At the rev-vdW-DF2 level, H2O adsorbed on Ir(111) precovered with 7.8 Cl per nm² (1.03 nm² cell) (remark: the layer rearranges into a higher form than its reference, and a lower one may exist; the search may have missed a lower arrangement of the layer) shows a shortest O–Ir bond length between adsorbate and surface of 2.13 Å and an O–H bond length in the adsorbate of 1.00 Å.